First-principles data

We ran PBE on triclinic Na₇AgB₄O₁₀ (space group #1) and found that its atomic volume is 12.0 Å³ per atom.